Calculated properties

compound; symmetry; case; functional; remark; result
O8P2W; C2/m; Cl_{O} defect, 4i site at (0.01, 0, 0.76); HSE; further charges may be stable; "transition level ε(0/+) measured from the VBM 2.70 eV; transition level ε(0/+) measured down from the CBM 0.89 eV"
ordered Mg0.25Cd0.75Te; Amm2; Li_{Mg} defect; r2SCAN+rVV10 with HSE06 band edges; -; "transition level ε(-/0) measured from the VBM 0.07 eV; transition level ε(-/0) measured down from the CBM 1.85 eV"